First-principles data

The reaction O-H* + Ru(EtCp)(dmpd) → O-Ru(EtCp)* + Hdmpd (Ru(EtCp)(dmpd) = (2,4-dimethylpentadienyl)(ethylcyclopentadienyl)ruthenium) at a full inhibitor layer of bis(dimethylamino)dimethylsilane (bound by SiMe2(NMe2)2 + H* → SiC4H12N* + C2H7N; 2.1 per nm²), less one molecule per cell, on amorphous SiO2 with 4.1 OH per nm² (1.45 nm² cell, gas at 10 Pa) was studied in transition-state theory on ωB97M-V//r2SCAN+rVV10 (remark: not checked against measurements; from a constrained structure, not a true saddle; one patch of a glass that a learned potential made; the reference layer relaxed to a lower form; the slab has a lower form; with estimated vibrations), where its Arrhenius activation energy referenced to the adsorbed state at 250 °C equals 1.13 eV, its decadic logarithm of the rate coefficient in s⁻¹ for reaction out of the adsorbed state at 250 °C equals 2.5, its log10(k_rev/s⁻¹) at 250 °C equals 12.2 and its log10 of the reactive sticking probability at 250 °C equals -8.1.
Within RPBE//r2SCAN+rVV10, the reaction 1/2 F2(g) → F(surface) on molybdenum (110) surface with a half-monolayer (2×1) oxygen overlayer in threefold hollow sites, after adsorption of 7.2 fluorine atoms per square nanometer (in-plane supercell area: 1.12 nm2) (remark: r2SCAN+rVV10 missed its lab check; a rebuilt layer, which a real surface needn't reach) is found to have an average reaction energy from zero to this coverage of -3.26 eV and an interval-averaged reaction energy (coverage from 3.6/nm² to the current coverage) of -3.17 eV.
the gas-phase reaction InH(NMe2)2 → InH(NMe2) + NMe2 was studied in a collision-limit estimate on PBE0-D3(BJ) (remark: not checked against measurements), where its log10 of the upper limit to the high-pressure-limit rate constant (s⁻¹) at 200 °C equals -5.6, its log10 of the upper limit to the high-pressure-limit rate constant (s⁻¹) at 300 °C equals -1.2 and its log10 of the upper limit to the high-pressure-limit rate constant (s⁻¹) at 400 °C equals 1.9.
Within HSE06//r2SCAN+rVV10, the reaction HF(g) → HF(surface, split or whole) on HF-treated MoO3(010) (alpha phase, bare before treatment, 3.1 molecules adsorbed per nm²) (in-plane supercell area: 1.29 nm2) (remark: not checked against measurements; the slab may be too thin) is found to have an average reaction energy from zero to this coverage of -0.28 eV and an interval-averaged reaction energy (coverage from 1.5/nm² to the current coverage) of -0.38 eV.
Within r2SCAN+rVV10, Mn_6 cluster on 1L-WSe2 (energetically preferred flat adsorption geometry) (remark: the flat form isn't level) is found to have a minimum Mn–Mn distance within the cluster of 2.56 Å, a minimum distance to surface Se atoms of 2.57 Å, a Q_Bader of the cluster of 1.58 e, a cluster-projected net spin moment, Hirshfeld scheme of 0.2 μB and an E_adh (vs. isolated cluster at its as-adsorbed geometry, positive if bound) of 3.11 eV.
the aqueous cleavage of the Ge-O bond of Ge(OGeH3)(OH)2-OGeH3 (a cluster model of GeO2) by HF (3 further explicit waters, etchant at 1 mol/L, associative path) was studied in PBE0-D3(BJ)/SMD//B3LYP-D4 (remark: this method missed its lab check), where its overall free-energy barrier ΔG‡ (25 °C, largest climb from the reactants or any earlier minimum) equals 43.1 kJ mol⁻¹ and its common logarithm of the transition-state theory (TST) rate per bond per second in 1 molar etchant at 25 °C equals 5.2.
The band of the N-C stretch of CH2 bonded to C and N (mixed with the rock of CH3 bonded to C; C-C stretch of CH3 bonded to C; the lower in wavenumber of 2 such; one mode per cell) at the reacting site after the step Si-H* + Hf(NEtMe)4 → Si-Hf(NEtMe)3* + HNEtMe on Si(100)-(2×1), with one H on each dimer atom (1.2 nm² cell) was studied in r2SCAN+rVV10 (remark: not checked against measurements; this method's intensities are noisy on Si and Ge, and weak ones by twofold or more; the product may have lower forms), where its IIR per cell (E ⊥ surface) equals 0.0 km/mol.
Within PBEsol on r2SCAN geometries, the Ga primary knock-on atom (PKA) in hexagonal GaN (P6_3mc) (wurtzite, PKA bonded to 4 N, 192-atom supercell at 0 K, launched away from a bonded neighbor about 3° off that bond axis, 67° from the direction to a bonded neighbor, 72° from the c axis, impact parameter 1.3 Å with the Ga atom 4.3 Å ahead, single trajectory at a PKA energy of 24.8 eV) (remark: not checked against measurements) is found to have a trajectory's peak potential energy above that of the defect-free crystal of 18.41 eV.
Within r²SCAN, an O atom (bonded to 4 In; 2.85 Å from the defect) at an O vacancy (charge +2; the missing O was bonded to 4 In; nearest metals In at 2.3 Å, In at 2.3 Å, In at 2.5 Å, In at 3.0 Å and In at 3.2 Å) in amorphous indium-gallium oxide (3:1 In:Ga) (remark: such values missed their lab check; a learned potential made the glass; includes a lasting rearrangement of the glass; the sign means little, as η is near 1) is found to have a C_Q(¹⁷O) of 3.16 MHz and an EFG asymmetry parameter η of 0.91.
Within r2SCAN+rVV10, one In atom on a free-standing octahedral (1T) PtSe2 monolayer missing one Se atom from the upper face and a nearest Se atom from the lower face (at the saddle point for penetration through the sheet) is found to have an out-of-plane distance from the centre plane of the sheet of 0.00 Å, a Bader charge on the In atom of 0.98 e, a Hirshfeld-partitioned spin magnetization on In of 0.01 μB, a spin moment of the whole cell (N↑ − N↓) of 1 μB, a closest In–Pt distance of 2.47 Å and a deformation energy of the sheet of 2.13 eV.
Chlorine on the aluminum site in tetragonal Al3Ti (I4/mmm) (Al site (2b) in the TiAl3-type structure) was studied in LAK + defect scattering theory (remark: not checked against measurements), where its direction-averaged residual resistivity per atomic percent in the dilute limit equals 17.6 μΩ cm per at.%.
Within rev-vdW-DF2, the dissociation of adsorbed SiCl2I2 into adsorbed SiCl2I and I on Mo/Si-terminated tetragonal MoSi2(110) (remark: the barrier may be too low, as DFT didn't follow the whole path) is found to have a breaking Si-I bond distance at the TS of 3.93 Å, a ν_imag of the transition state (magnitude, slab frozen) of 25 1/cm, a net charge on the adsorbate at the saddle point (Bader partitioning) of -0.80 e and a zero-point energy correction to the forward activation energy of 0.00 eV.
a near-interface Sb_Si defect on a Si DB site (three N neighbors) in the SiO2/Si3N4 stack (6.8 Å from interface 1 on the amorphous Si3N4 side) was studied in r²SCAN (remark: one site in one model; the defect moves or rebonds away from this site; the same calculation in HSE06 missed its lab check), where its E(0/-2) − EV, with EV of amorphous Si3N4 equals 2.13 eV.
An N atom (in NH2; bonded to 2 H, and to 2 Ru of the surface) of the adsorbed product of the step NH3 → NH2* + H* (NH3 dissociates at a bond to H) on Ru(0001)-(2×2) with 0.25 ML of O in hcp sites (surface concentration Γ = 0.99 nm⁻²) was studied in PBEsol ΔSCF on r2SCAN+rVV10 geometries (remark: not checked against measurements; the product may have lower forms), where its shift in N 1s core ionisation energy (binding energy plus adsorbate-free surface work function) relative to nitrogen attached to 3 H in NH3 gas equals -2.11 eV.
Within r2SCAN-D4//ωB97X-D3(BJ), the gas-phase dissociative ionization e⁻ + Si(NMe2)2(OMe) → Si(NMe2)(OMe)⁺ + NMe2 + 2 e⁻ (remark: not checked against measurements) is found to have a thermochemical reaction threshold ΔE(0 K) of 9.70 eV.
Within PBEsol on rescaled r2SCAN geometries, a freestanding 0.44 nm (111) film of cubic Rh (Fm-3m) (2-atomic-layer-thick film) (remark: this method missed its lab check on elements' work functions; the relaxation wasn't fully converged) is found to have a workfunction ϕ of 5.30 eV.
Within LAK on r2SCAN geometries, an O atom (bonded to 2 In and 1 Zn; 1.66 Å from the defect) at interstitial H (charge -1; as a hydroxyl; nearest metals Zn at 2.7 Å, In at 2.8 Å, In at 2.8 Å, In at 2.8 Å and Zn at 2.9 Å) in amorphous oxide with a metal composition of In:Ga:Zn = 5:1:3 (remark: such values missed their lab check; a learned potential made the glass; it may ionize in a larger cell; metals trap two of the electrons, and in HSE06 such forms are almost never as stable as charge +1; includes a lasting rearrangement of the glass) is found to have a C_Q(¹⁷O) of -3.72 MHz.
Within HSE, a Ga vacancy with added H near the interface of amorphous Al2O3 on amorphous InGa3Zn2O8 (2.2 Å from interface 1 on the amorphous InGa3Zn2O8 side) (remark: one site in one model; includes a wider rearrangement of the stack; the defect moves or rebonds away from this site; not checked against measurements) is found to have a binding energy of H relative to a free H atom (positive if bound), charge state -1 before and after binding of 3.86 eV.
Within HSE06 on r2SCAN geometries, a Zn atom (bonded to 4 O; 2.49 Å from the defect) at interstitial H (charge -1; as a hydroxyl; nearest metals Zn at 2.4 Å, Ga at 2.5 Å, Zn at 2.5 Å, Zn at 2.5 Å and Ga at 3.0 Å) in amorphous Ga-Zn oxide (Ga:Zn = 1:2) (remark: such values missed their lab check; a learned potential made the glass; metals trap two of the electrons, and in HSE06 such forms are almost never as stable as charge +1) is found to have a ⁶⁷Zn NQCC (C_Q) of 21.8 MHz.
Within r2SCAN+rVV10, (2,4-dimethylpentadienyl)(ethylcyclopentadienyl)ruthenium adsorbed on a full inhibitor layer of acetylacetone (enol) (bound by Hacac + NH2* → C5H7O2* + NH3; 3.4 per nm²), less one molecule per cell, on amorphous Si3N4 surface with 4.3 NH2 nm⁻² and 4.3 NH nm⁻² (1.16 nm² periodic slab model) (remark: not checked against measurements; crowded by its periodic images; one patch of a glass that a learned potential made; the slab has a lower form) is found to have an energy change on adsorption of the intact molecule (negative if bound) of -0.92 eV.
Within collision theory for hard spheres 5 Å across, the gas-phase protolysis Al(N(CH3)2)3 + HI → Al(N(CH3)2)2I + HN(CH3)2 (remark: not checked against measurements; no saddle was found, and the real rate may be far lower; the pair may be trapped as a complex) is found to have an upper-bound log₁₀[k∞(100 °C)/(cm³ molec⁻¹ s⁻¹)] of -9.6, an upper-bound log₁₀[k∞(200 °C)/(cm³ molec⁻¹ s⁻¹)] of -9.5, an upper-bound log₁₀[k∞(300 °C)/(cm³ molec⁻¹ s⁻¹)] of -9.5 and an upper-bound log₁₀[k∞(400 °C)/(cm³ molec⁻¹ s⁻¹)] of -9.5.
Within RPBE ΔSCF on r2SCAN+rVV10 geometries, a surface Si atom (bonded to 4 Ni and Si, and to O of the adsorbate; level with the adsorbate-free surface's top heavy atom) beside intact adsorbed W(CO)6 on clean NiSi(010) (Pnma setting, b the shortest axis) (surface concentration Γ = 0.89 nm⁻²) (remark: its lab check passed, but had no case like this; the thin slab distorts; the surface is metastable, as it has a lower form; a bond of the surface opens) is found to have a Si 2p3/2 core-electron binding energy (CEBE) from EF on a scale anchored to one measured line of 99.98 eV and a Si 2p3/2 chemical shift referenced to the substrate's own Si 2p3/2 line of 0.30 eV.
Germanium on the hafnium site in monoclinic HfZrO4 (P2_1) (alloy with ordered site occupancies) was studied in r2SCAN with HSE06 band edges, where its 0–0 transition energy for hole capture starting from charge state -2 equals 3.58 eV, its reorganization energy for hole capture by the q = -2 defect equals 1.25 eV, its mean phonon energy ħω for hole capture at q = -2 equals 57 meV, its lower bound on the Huang–Rhys factor S for hole capture in charge state -2 equals 21.9, its classical hole capture barrier (q = -2) equals 1.08 eV and its full width at half maximum of the emission band at room temperature for hole capture at charge -2 equals 0.70 eV.
Tricarbonyl(trimethylenemethane)ruthenium adsorbed on amorphous HfO2 film surface with an areal OH density of 6.7/nm² (1.19 nm² periodic slab model) was studied in optB88-vdW//r2SCAN+rVV10 (remark: not checked against measurements; one patch of a glass that a learned potential made), where its energy change on adsorption of the intact molecule (negative if bound) equals -0.95 eV.